DFT results

When a surface Zr atom (bonded to 6 O, and to N of the adsorbate; 1.1 Å below the adsorbate-free surface's top heavy atom) beside the adsorbed product of the step O-H* + Ta(NtBu)(NEt2)3 → O-Ta(NtBu)(NEt2)2* + HNEt2 on hydroxyl-covered monoclinic ZrO2(-111) with a bridging OH density of 4.5 × 10¹⁴ cm⁻² (adsorbed at a surface density of 0.75 × 10¹⁴ per cm²) is calculated with PBEsol ΔSCF on r2SCAN+rVV10 geometries (remark: its lab check passed, but had no case like this; the product may have lower forms; less sure for a transition metal in a compound), the XPS chemical shift of Zr 3d5/2 from the substrate component is -0.01 eV.